First-principles data

Crystal; System; Functional; Remark; EA (bulk band edge, higher-vacuum-level surface) [eV]; Electron affinity χ of the lower-E_vac face, referenced to the bulk conduction band minimum [eV]
vacuum-separated ZrO₂ (210) slab containing 5 cation planes and constructed from the antipolar orthorhombic structure (space group Pbca); Miller indices referred to a 10.1 × 5.3 × 5.1 Å cell, clean surface; r²SCAN+rVV10; "not checked against measurements; the k-mesh can miss a band edge"; 2.01; 1.91
a free-standing (110) film of 8 cation layers cut from polar orthorhombic (Pca21) HfO2; polar axis c, with 3 × (O added as a peroxide) on each face per 36 Å² cell; r²SCAN+rVV10; "not checked against measurements; the k-mesh can miss a band edge"; 3.70; 3.25
a free-standing (210) film of 5 cation layers cut from antipolar orthorhombic (Pbca) Hf0.5Zr0.5O2; indexed on a 10.0 × 5.2 × 5.1 Å cell, Hf and Zr in alternate planes, bare; one-shot HSE06 on r²SCAN+rVV10 orbitals and geometries; "not checked against measurements; the k-mesh can miss a band edge"; 1.46; 1.26